[PBE] Nb₄C₃Si MAX phase, uniaxial [0001] strain of -2% (remark: doubtful): density of states within about 0.4 eV of the Fermi level = 0.368 states/eV per atom